Calculated properties

PbGe2Br6 in No. 12 by r²SCAN+rVV10 → hole DOS mass mdh 3.7 m₀, Nv at 300 K 1.8e+20 cm⁻³, ΔE(VB1–VB2) 0.01 eV
BiHgSbS4 in No. 12 by r²SCAN+rVV10 → hole DOS mass mdh 0.68 m₀, Nv at 300 K 1.4e+19 cm⁻³, ΔE(VB1–VB2) 0.11 eV
NaP15 in No. 2 by r²SCAN+rVV10 → hole DOS mass mdh 5.1 m₀, Nv at 300 K 2.9e+20 cm⁻³, ΔE(VB1–VB2) 0.02 eV
YPSe3S in No. 2 by r²SCAN+rVV10 → hole DOS mass mdh 4.6 m₀, Nv at 300 K 2.5e+20 cm⁻³, ΔE(VB1–VB2) 0.23 eV
YAlTe3 in No. 40 by r²SCAN+rVV10 → hole DOS mass mdh 0.69 m₀, Nv at 300 K 1.5e+19 cm⁻³, ΔE(VB1–VB2) 0.25 eV
(NH4)3Zr2(SO4)F9·2H2O in No. 12 by r²SCAN+rVV10 → hole DOS mass mdh 12 m₀, Nv at 300 K 1.1e+21 cm⁻³, ΔE(VB1–VB2) 0.00 eV
InSb2S4I in C2/m by r²SCAN+rVV10 → hole DOS mass mdh 2.2 m₀, Nv at 300 K 8.3e+19 cm⁻³, ΔE(VB1–VB2) 0.14 eV
C16H28Cu4I4N4O2S2 in No. 2 by r²SCAN+rVV10 → hole DOS mass mdh 8.6 m₀, Nv at 300 K 6.3e+20 cm⁻³, ΔE(VB1–VB2) 0.00 eV
C10H18N2O6Zn2 in P21/c by r²SCAN+rVV10 → hole DOS mass mdh 3.4 m₀, Nv at 300 K 1.5e+20 cm⁻³, ΔE(VB1–VB2) 0.00 eV
Co2(TeO3)Cl2 in No. 11 by r²SCAN+U+rVV10 → hole DOS mass mdh 4.3 m₀, Nv at 300 K 2.2e+20 cm⁻³, ΔE to next VB (same spin) 0.02 eV
CdMnBr4 in No. 10 by r²SCAN+U+rVV10 → hole DOS mass mdh 4.1 m₀, Nv at 300 K 2.1e+20 cm⁻³, ΔE to next VB (same spin) 0.03 eV
LiTl3S2 in No. 12 by r²SCAN+rVV10 → hole DOS mass mdh 2.9 m₀, Nv at 300 K 1.2e+20 cm⁻³, ΔE(VB1–VB2) 0.19 eV